Computed values

When Br4FeK2 in P-1 is calculated with r²SCAN+U+rVV10, the electrons per atom (filled shells, K 3p) is 6.0, the band centre from the valence band top (filled shells, K 3p) is -12.67 eV, the electrons per atom (filled shells, Fe 3d) is 6.2, the band centre from the valence band top (filled shells, Fe 3d) is -3.66 eV, the electrons per atom (filled shells, Br 4p) is 5.7 and the band centre from the valence band top (filled shells, Br 4p) is -1.91 eV.
We ran r2SCAN meta-GGA on Ni14RhCu in Amm2 and found that its electrons per atom (filled shells, Ni 3d) is 8.8, its band centre from the Fermi level (filled shells, Ni 3d) is -2.29 eV, its electrons per atom (filled shells, Rh 4d) is 8.4, its band centre from the Fermi level (filled shells, Rh 4d) is -3.25 eV, its electrons per atom (filled shells, Cu 3d) is 9.7 and its band centre from the Fermi level (filled shells, Cu 3d) is -3.13 eV.
When C12H12EuNaO12 in C2221 is calculated with r²SCAN+rVV10, the electrons per atom (filled shells, C 2p) is 2.4, the band centre from the valence band top (filled shells, C 2p) is -4.89 eV, the electrons per atom (filled shells, O 2p) is 4.8 and the band centre from the valence band top (filled shells, O 2p) is -3.35 eV.
When B8CeEu in Cmmm is calculated with r2SCAN meta-GGA, the electrons per atom (filled shells, Ce 5d) is 2.1, the band centre from the Fermi level (filled shells, Ce 5d) is -3.87 eV, the electrons per atom (filled shells, Ce 4f) is 1.0, the band centre from the Fermi level (filled shells, Ce 4f) is -0.97 eV, the electrons per atom (filled shells, Eu 5d) is 1.7 and the band centre from the Fermi level (filled shells, Eu 5d) is -4.21 eV.
When CsKZnSn in P21/m is calculated with r2SCAN meta-GGA, the electrons per atom (filled shells, Sn 5s) is 1.7, the band centre from the valence band top (filled shells, Sn 5s) is -6.68 eV, the electrons per atom (filled shells, Sn 5p) is 4.1 and the band centre from the valence band top (filled shells, Sn 5p) is -1.30 eV.
When Co8Mn3Si5 in Pm-3m is calculated with r2SCAN meta-GGA, the electrons per atom (filled shells, Mn 3d) is 5.8, the band centre from the Fermi level (filled shells, Mn 3d) is -2.67 eV, the electrons per atom (filled shells, Co 3d) is 8.0, the band centre from the Fermi level (filled shells, Co 3d) is -2.40 eV, the electrons per atom (filled shells, Si 3p) is 3.1 and the band centre from the Fermi level (filled shells, Si 3p) is -5.10 eV.
When AlFe4Sc in F-43m is calculated with r2SCAN meta-GGA, the electrons per atom (filled shells, Sc 3d) is 2.0, the band centre from the Fermi level (filled shells, Sc 3d) is -2.00 eV, the electrons per atom (filled shells, Fe 3d) is 6.8, the band centre from the Fermi level (filled shells, Fe 3d) is -2.31 eV, the electrons per atom (filled shells, Al 3p) is 2.6 and the band centre from the Fermi level (filled shells, Al 3p) is -3.29 eV.
When FeGaZn2 in I4/mmm is calculated with r2SCAN meta-GGA, the electrons per atom (filled shells, Ga 4p) is 3.0 and the band centre from the Fermi level (filled shells, Ga 4p) is -4.24 eV.
When At5Ce4Ru in C2/m is calculated with r²SCAN+rVV10, the electrons per atom (filled shells, At 6p) is 5.2 and the band centre from the valence band top (filled shells, At 6p) is -3.97 eV.
When Na3CePu3S8 in R-3m is calculated with r²SCAN+rVV10, the electrons per atom (filled shells, S 3p) is 4.6 and the band centre from the valence band top (filled shells, S 3p) is -2.71 eV.
When BaCu in Pnma is calculated with r2SCAN meta-GGA, the electrons per atom (filled shells, Ba 5p) is 6.0, the band centre from the Fermi level (filled shells, Ba 5p) is -14.34 eV, the electrons per atom (filled shells, Cu 3d) is 9.9 and the band centre from the Fermi level (filled shells, Cu 3d) is -2.87 eV.
When InRu2Sn in Fm-3m is calculated with r2SCAN meta-GGA, the electrons per atom (filled shells, Ru 4d) is 7.6, the band centre from the Fermi level (filled shells, Ru 4d) is -1.91 eV, the electrons per atom (filled shells, In 5s) is 1.0, the band centre from the Fermi level (filled shells, In 5s) is -6.77 eV, the electrons per atom (filled shells, In 5p) is 2.0 and the band centre from the Fermi level (filled shells, In 5p) is -4.07 eV.
When GeLa2Rh4Sn3 in P-4m2 is calculated with r2SCAN meta-GGA, the electrons per atom (filled shells, La 5d) is 2.0, the band centre from the Fermi level (filled shells, La 5d) is -2.39 eV, the electrons per atom (filled shells, La 4f) is 0.2, the band centre from the Fermi level (filled shells, La 4f) is -1.66 eV, the electrons per atom (filled shells, Rh 4d) is 8.4 and the band centre from the Fermi level (filled shells, Rh 4d) is -2.45 eV.
When V4GaAl in P4/mmm is calculated with r2SCAN meta-GGA, the electrons per atom (filled shells, V 3d) is 4.0, the band centre from the Fermi level (filled shells, V 3d) is -1.31 eV, the electrons per atom (filled shells, Ga 4s) is 1.2, the band centre from the Fermi level (filled shells, Ga 4s) is -6.86 eV, the electrons per atom (filled shells, Ga 4p) is 2.5 and the band centre from the Fermi level (filled shells, Ga 4p) is -2.84 eV.
We ran r²SCAN+rVV10 on NbSe6Ti2 in C2/m and found that its electrons per atom (filled shells, Ti 3d) is 2.7, its band centre from the Fermi level (filled shells, Ti 3d) is -2.97 eV, its electrons per atom (filled shells, Nb 4d) is 4.0, its electrons per atom (filled shells, Se 4p) is 4.4 and its band centre from the Fermi level (filled shells, Se 4p) is -3.18 eV.
When GaSbSn2 in I-42d is calculated with r²SCAN+rVV10, the electrons per atom (filled shells, Sn 5p) is 2.5, the band centre from the Fermi level (filled shells, Sn 5p) is -3.28 eV, the electrons per atom (filled shells, Sb 5s) is 1.6, the band centre from the Fermi level (filled shells, Sb 5s) is -10.01 eV, the electrons per atom (filled shells, Sb 5p) is 3.3 and the band centre from the Fermi level (filled shells, Sb 5p) is -3.32 eV.
When Mg4Zr in I4/mmm is calculated with r2SCAN meta-GGA, the electrons per atom (filled shells, Zr 4d) is 3.6 and the band centre from the Fermi level (filled shells, Zr 4d) is -1.07 eV.
We ran r2SCAN meta-GGA on IrSi2Zr2 in P4/mbm and found that its electrons per atom (filled shells, Zr 4d) is 3.1, its band centre from the Fermi level (filled shells, Zr 4d) is -2.67 eV, its electrons per atom (filled shells, Ir 5d) is 8.0, its band centre from the Fermi level (filled shells, Ir 5d) is -3.54 eV, its electrons per atom (filled shells, Si 3p) is 2.9 and its band centre from the Fermi level (filled shells, Si 3p) is -4.13 eV.
We ran r2SCAN meta-GGA on Ba5Sr7 in C2/m and found that its electrons per atom (filled shells, Ba 5p) is 6.0 and its band centre from the Fermi level (filled shells, Ba 5p) is -14.63 eV.
When In7Te in Fm-3m is calculated with r2SCAN meta-GGA, the electrons per atom (filled shells, In 5s) is 1.4, the band centre from the Fermi level (filled shells, In 5s) is -4.36 eV, the electrons per atom (filled shells, In 5p) is 1.6, the band centre from the Fermi level (filled shells, In 5p) is -3.71 eV, the electrons per atom (filled shells, Te 5s) is 1.8 and the band centre from the Fermi level (filled shells, Te 5s) is -11.28 eV.
When Pa2InSb3 in P-4m2 is calculated with r²SCAN+rVV10, the electrons per atom (filled shells, Pa 6d) is 3.2, the electrons per atom (filled shells, Pa 5f) is 1.6, the band centre from the Fermi level (filled shells, Pa 5f) is -1.08 eV, the electrons per atom (filled shells, In 5s) is 1.1, the band centre from the Fermi level (filled shells, In 5s) is -5.31 eV and the electrons per atom (filled shells, In 5p) is 1.8.
When InIr2Sc6 in Immm is calculated with r2SCAN meta-GGA, the electrons per atom (filled shells, Sc 3d) is 1.8, the band centre from the Fermi level (filled shells, Sc 3d) is -1.70 eV, the electrons per atom (filled shells, Ir 5d) is 8.1, the band centre from the Fermi level (filled shells, Ir 5d) is -3.09 eV, the electrons per atom (filled shells, In 5s) is 1.3 and the band centre from the Fermi level (filled shells, In 5s) is -5.90 eV.
We ran r2SCAN meta-GGA on As5ScZr4 in Immm and found that its electrons per atom (filled shells, As 4p) is 3.9 and its band centre from the Fermi level (filled shells, As 4p) is -3.93 eV.
We ran r2SCAN meta-GGA on Si3Sr4Zn in Pmm2 and found that its electrons per atom (filled shells, Zn 3d) is 10, its band centre from the Fermi level (filled shells, Zn 3d) is -7.09 eV, its electrons per atom (filled shells, Si 3p) is 3.8 and its band centre from the Fermi level (filled shells, Si 3p) is -2.02 eV.